## amorphous InGaZnO4 (cooled at 270 K/ps), Zn atom (with a share of the trapped electrons; neighbours O at 1.90, 1.97 and 2.48 Å; nearest metal Zn at 2.68 Å; 1.4 Å from the defect) at an O vacancy (charge 0; the missing O was bonded to 1 In and 2 Zn; nearest metals Zn at 1.4 Å, In at 1.7 Å, Zn at 1.8 Å, In at 3.2 Å and Zn at 3.5 Å)
r2SCAN ΔSCF results
remark: not checked against measurements; a learned potential made the glass; the structure isn't a minimum in HSE06
zinc 2p core-level binding energy minus its mean value in the film without defects: 0.46 eV